{"compound": "Sr4InSn3", "space_group": "Pmm2", "method": "DFT (r2SCAN)", "ε2 at 3 eV excluding the intraband (Drude) term": 10, "ε2 at 5 eV excluding the intraband (Drude) term": 5.2}